| Formula | System | Functional | Remark | Result |
|---|---|---|---|---|
| Ga-site-doped GaAs (F-43m) with 3.4×10²⁰ Ca atoms per cm³ (1.56% of that sublattice) | without spin-orbit coupling, periodic arrangement of neutral dopant atoms, undoped bulk r2SCAN cell dimensions | TASK on r2SCAN geometries | the same calculation in HSE06 missed its lab check | computed carrier-induced bandgap shift at matched hole density (undoped host, uniform neutralising background) 0.004 eV; optical gap widening in a charged cell of the undoped host with as many holes and a uniform negative background 0.288 eV; optical mass of the pristine host at the same hole density with compensating jellium 0.385 m₀; unscreened ħω_p (undoped host, same hole concentration in jellium) 1.11 eV |
| diamond (Fd-3m) with As on 0.781% of the C sites (1.4×10²¹ cm⁻³) | periodic array of neutral dopants, at the undoped r2SCAN lattice, no spin-orbit coupling | TASK on r2SCAN geometries | the same calculation in HSE06 missed its lab check | computed ΔE_g (undoped host, same electron density, jellium background) -0.009 eV; electron optical effective mass (undoped host, same electron concentration, jellium background) 0.385 m₀; unscreened plasma energy ħω_p of the undoped host at the same electron density in jellium 2.23 eV |
| Nb-doped 2H-MoTe₂ (P63/mmc) with 4.17% of Mo sites substituted (5.4×10²⁰ cm⁻³) | bulk layered structure, periodically repeated neutral impurities, r2SCAN+rVV10 lattice of the pure host, spin-orbit coupling not included | HSE06 on r2SCAN+rVV10 geometries | this method missed its lab check | computed carrier-induced bandgap shift at matched hole density (undoped host, uniform neutralising background) -0.024 eV |
| Se-site-doped ZnSe (F-43m) with 3.4×10²⁰ P atoms per cm³ (1.56% of that sublattice) | without spin-orbit coupling, periodic arrangement of neutral dopant atoms, undoped bulk r2SCAN cell dimensions | LAK on r2SCAN geometries | the same calculation in HSE06 missed its lab check | computed carrier-induced bandgap shift at matched hole density (undoped host, uniform neutralising background) 0.006 eV; optical gap widening in a charged cell of the undoped host with as many holes and a uniform negative background 0.185 eV; optical mass of the pristine host at the same hole density with compensating jellium 0.704 m₀; unscreened ħω_p (undoped host, same hole concentration in jellium) 0.820 eV |
| bulk BP (F-43m) in which Ge substitutes for 6.25% of the B (N_Ge = 2.7×10²¹ cm⁻³) | without spin-orbit coupling, periodic arrangement of neutral dopant atoms, undoped bulk r2SCAN cell dimensions | HSE06 on r2SCAN geometries | this method missed its lab check | computed ΔE_g (undoped host, same electron density, jellium background) -0.070 eV; electron optical effective mass (undoped host, same electron concentration, jellium background) 0.426 m₀; unscreened plasma energy ħω_p of the undoped host at the same electron density in jellium 2.95 eV |
| InN (space group P6_3mc) doped with 4.5×10²⁰ cm⁻³ of C replacing 1.39% of the In atoms | periodic neutral dopants, r2SCAN lattice of the undoped material, dopant site symmetry m, SOC not included | TASK on r2SCAN geometries | the same calculation in HSE06 missed its lab check | computed ΔE_g (undoped host, same electron density, jellium background) -0.024 eV; increase in the optical gap ΔE_g,opt (undoped host, equal electron density in jellium) 1.263 eV; electron optical effective mass (undoped host, same electron concentration, jellium background) 0.307 m₀; unscreened plasma energy ħω_p of the undoped host at the same electron density in jellium 1.41 eV |
| Zn2SnO4 (P4122) with H on 1.56% of the O sites (7.7×10²⁰ cm⁻³) | periodic array of neutral dopants, site beside 3 Zn and 1 Sn, at the undoped r2SCAN lattice, site symmetry 1, no spin-orbit coupling | r²SCAN | the same calculation in HSE06 missed its lab check | computed ΔE_g (undoped host, same electron density, jellium background) -0.010 eV; increase in the optical gap ΔE_g,opt (undoped host, equal electron density in jellium) 0.955 eV; electron optical effective mass (undoped host, same electron concentration, jellium background) 0.398 m₀; unscreened plasma energy ħω_p of the undoped host at the same electron density in jellium 1.63 eV |
| anatase TiO2 (I41/amd) with F on 3.12% of the O sites (1.8×10²¹ cm⁻³) | periodic array of neutral dopants, at the undoped r2SCAN lattice, no spin-orbit coupling | r²SCAN | the same calculation in HSE06 missed its lab check | computed ΔE_g (undoped host, same electron density, jellium background) 0.085 eV; electron optical effective mass (undoped host, same electron concentration, jellium background) 1.11 m₀; unscreened plasma energy ħω_p of the undoped host at the same electron density in jellium 1.51 eV |
| Cl-substituted cubic ZnS (F-43m) ([Cl] = 4.0×10²⁰ cm⁻³, 1.56% of S sites) | without spin-orbit coupling, periodic arrangement of neutral dopant atoms, undoped bulk r2SCAN cell dimensions | LAK on r2SCAN geometries | the same calculation in HSE06 missed its lab check | computed ΔE_g (undoped host, same electron density, jellium background) -0.001 eV; increase in the optical gap ΔE_g,opt (undoped host, equal electron density in jellium) 0.741 eV; electron optical effective mass (undoped host, same electron concentration, jellium background) 0.375 m₀; unscreened plasma energy ħω_p of the undoped host at the same electron density in jellium 1.21 eV |
| Mo-doped Zn₂SnO₄ (P₄₁₂₂), 6.25% Mo_Zn, 1.5×10²¹ cm⁻³ | neutral dopants periodically arranged on sites with 6-fold oxygen coordination, undoped lattice constants from r2SCAN, SOC omitted | LAK on r2SCAN geometries | the same calculation in HSE06 missed its lab check | computed ΔE_g (undoped host, same electron density, jellium background) -0.008 eV; increase in the optical gap ΔE_g,opt (undoped host, equal electron density in jellium) 1.353 eV; electron optical effective mass (undoped host, same electron concentration, jellium background) 0.465 m₀; unscreened plasma energy ħω_p of the undoped host at the same electron density in jellium 2.14 eV |
| 3C-SiC:Se (F-43m, [Se] = 1.5×10²¹ cm⁻³, 3.12% of Si sites) | neutral dopants in a periodic supercell, lattice constants fixed at the undoped r2SCAN values, -43m site symmetry, without SOC | r²SCAN | the same calculation in HSE06 missed its lab check; another form is close in energy, and other methods may prefer it | computed ΔE_g (undoped host, same electron density, jellium background) -0.027 eV; electron optical effective mass (undoped host, same electron concentration, jellium background) 0.411 m₀; unscreened plasma energy ħω_p of the undoped host at the same electron density in jellium 3.18 eV |
| InAlP2 (P-4m2) with C on 3.12% of the P sites (6.8×10²⁰ cm⁻³) | ordered alloy, periodic array of neutral dopants, at the undoped r2SCAN lattice, no spin-orbit coupling | r²SCAN | the same calculation in HSE06 missed its lab check | computed carrier-induced bandgap shift at matched hole density (undoped host, uniform neutralising background) 0.028 eV; optical mass of the pristine host at the same hole density with compensating jellium 0.666 m₀; unscreened ħω_p (undoped host, same hole concentration in jellium) 1.19 eV |
| bulk GaP (F-43m) in which Ge substitutes for 6.25% of the P (N_Ge = 1.5×10²¹ cm⁻³) | without spin-orbit coupling, periodic arrangement of neutral dopant atoms, undoped bulk r2SCAN cell dimensions | TASK on r2SCAN geometries | the same calculation in HSE06 missed its lab check | computed carrier-induced bandgap shift at matched hole density (undoped host, uniform neutralising background) 0.047 eV; optical mass of the pristine host at the same hole density with compensating jellium 0.465 m₀; unscreened ħω_p (undoped host, same hole concentration in jellium) 2.14 eV |
| CdTe (F-43m) with N on 6.25% of the Te sites (9.0×10²⁰ cm⁻³) | periodic array of neutral dopants, at the undoped r2SCAN+rVV10 lattice, no spin-orbit coupling | TASK on r2SCAN geometries | the same calculation in HSE06 missed its lab check | computed carrier-induced bandgap shift at matched hole density (undoped host, uniform neutralising background) 0.033 eV; optical gap widening in a charged cell of the undoped host with as many holes and a uniform negative background 0.394 eV; optical mass of the pristine host at the same hole density with compensating jellium 0.646 m₀; unscreened ħω_p (undoped host, same hole concentration in jellium) 1.39 eV |